Calculated properties

monoclinic HfO2(001) between TaN(001) electrodes, Ta atom (bonded to 5 N at 2.06 to 2.55 Å and 1 Hf at 3.30 Å; in the electrode's outer plane) in a stack / LAK ΔSCF on r2SCAN geometries (remark: atoms' shifts narrowly missed their lab check; one small model of the interface; the stack has a lower, rebuilt form) / Ta 4f XPS binding energy difference (solid vs. Fermi level minus gas-phase TaF5 vs. vacuum level) -11.70 eV / ΔE_B(Ta 4f) relative to the mean line inside the electrode 0.17 eV
monoclinic HfO2(001) sandwiched between TaC(001) electrodes, mean line of the regular Ta atoms inside the electrode in a stack / PBEsol ΔSCF on r2SCAN geometries (remark: one small model of the interface) / Ta 4f XPS binding energy difference (solid vs. Fermi level minus gas-phase TaF5 vs. vacuum level) -11.60 eV
TaN(001)/a-SiO2/TaN(001) MIM structure with 4.0 added oxygen atoms per nm², Ta atom (bonded to 6 N at 2.13 to 2.35 Å; 1.9 Å into the electrode from the electrode's outer plane) in a stack / PBEsol ΔSCF on r2SCAN geometries (remark: atoms' shifts narrowly missed their lab check; one small model of the interface) / Ta 4f XPS binding energy difference (solid vs. Fermi level minus gas-phase TaF5 vs. vacuum level) -11.61 eV / ΔE_B(Ta 4f) relative to the mean line inside the electrode -0.25 eV / initial-state contribution to the Ta 4f core-level shift relative to the mean line inside the electrode -0.31 eV / final-state effect on the tantalum 4f binding energy relative to the average inside the electrode 0.06 eV
TiN(001)/a-Ta2O5/TiN(001) MIM structure with 5.2 added oxygen atoms per nm², Ta atom (bonded to 6 O at 1.86 to 2.22 Å; 3.5 Å into the amorphous Ta2O5 from the electrode's outer plane) in a stack / r2SCAN ΔSCF (remark: atoms' shifts narrowly missed their lab check; one small model of the interface; the oxide's binding energies are probably too high) / Ta 4f XPS binding energy difference (solid vs. Fermi level minus gas-phase TaF5 vs. vacuum level) -10.38 eV